## AlIn$_{5}$As$_{6}$ (space group #25)
PET-OMAD-S (machine-learned potential) results
volume per atom: 27.3 Å³ per atom

## RuPd$_{3}$Si$_{8}$ (space group #221)
SevenNet-0 (machine-learned potential) results
volume per atom: 16.0 Å³ per atom